SrCuAs (space group P63/mmc) by HISS => volume per atom 22.4 Å³ per atom
indium vanadate (space group #88) by MACE-MPA-0 (machine-learned potential) => wavenumber of the lowest-lying optical phonon at the Brillouin zone centre (negative if imaginary) 107.3 cm-1
LaNb2Ru3 (space group #123), +0.8% biaxial strain in the (100) plane by r²SCAN => wavenumber of the lowest-lying optical phonon at the Brillouin zone centre (negative if imaginary) 57.74 cm-1
KNaZnTe2 (space group #119) by vdW-DF3-opt1 => wavenumber of the lowest-lying optical phonon at the Brillouin zone centre (negative if imaginary) 53.33 cm-1